{"formula": "BaAlSi", "sg": "P-6m2, no. 187", "xc": "revPBE+D3(BJ)", "D(E) averaged from about 0.4 eV below to about 0.4 eV above E_F [states/eV per atom]": 0.523}
{"formula": "TaSiC2", "sg": "P3m1, no. 156", "case": "neutral missing Si atom (site 3 of 3), supercell size: 36 atoms", "xc": "GGA-PBEsol", "D(E) averaged from about 0.4 eV below to about 0.4 eV above E_F [states/eV per atom]": 0.338}
{"formula": "CaZn5B2N6", "sg": "I4/mmm, no. 139", "xc": "GGA-PBEsol", "remark": "doubtful", "D(E) averaged from about 0.4 eV below to about 0.4 eV above E_F [states/eV per atom]": 0.096}
{"formula": "PtPdGe2", "sg": "P2_1, no. 4", "xc": "r2SCAN meta-GGA", "D(E) averaged from about 0.4 eV below to about 0.4 eV above E_F [states/eV per atom]": 0.309}